{"compound": "MgAu6Ge", "space_group": "P4/mmm, tetragonal", "system": "substitutional arsenic impurity at the germanium site (AsGe), 1 in 4", "method": "PBEsol", "substitution energy [eV]": 0.12}
{"compound": "Ba2Au2SnAs", "space_group": "P-6m2, hexagonal", "system": "substitutional zinc impurity at the arsenic site (ZnAs), 1 in 4", "method": "PBEsol", "density of states within about 0.4 eV of the Fermi level [states/eV per atom]": 0.509}